Computed values

compound; case; functional; remark; energy of the pre-reaction complex relative to the gas-phase molecule and the bare glass [eV]
amorphous Si2N2O; reaction Si-O + HCl → Si-Cl + H-O of one molecule with one Si-O bond, at one 1.6 Å bond picked as typical, with the attacked Si bonded to 3 O and 1 N, and the leaving O to 2 Si at an angle of 145° to the bond; PBE0-D3(BJ) on r2SCAN+rVV10 geometries; "not checked against measurements; a learned potential made the glass"; 1.81
hydrogenated amorphous silicon nitride (SiN:H) with 20% H (modelled as Si44N62H26); reaction Si-N + H2S → Si-SH + H-N of one molecule with one Si-N bond, at one 1.77 Å bond picked as typical, with the attacked Si bonded to 1 H and 3 N, and the leaving N to 3 Si at angles of 106° and 126° to the bond; PBE0-D3(BJ) on r2SCAN+rVV10 geometries; "not checked against measurements; the glass is a bond-switching model"; 1.03
hydrogenated amorphous silicon carbon nitride (SiCN:H) with 39 at.% H (model composition Si₃₆N₂₂C₂₈H₅₄); reaction Si-H + HBr → Si-Br + H2 of one molecule with one Si-H bond, one site selected as typical, initial bond length 1.49 Å, attacked Si linked to 2 H and 2 C, leaving-group H to 1 Si; r2SCAN+rVV10; "not checked against measurements; the glass is a bond-switching model"; -0.38
porous organosilicate glass (SiCOH) with a CH3:Si ratio of 2:3 (Si₂₇C₁₈O₄₅H₅₄ model); reaction Si-O + NH3 → Si-NH2 + H-O of one molecule with one Si-O bond, site selected for a low-energy activated complex, Si–O distance 1.64 Å, first shell of 3 O and 1 C for the attacked Si and 2 Si for the leaving O, Si–O–Si = 128°; PBE0-D3(BJ) on r2SCAN+rVV10 geometries; "not checked against measurements; the glass is a bond-switching model"; -0.08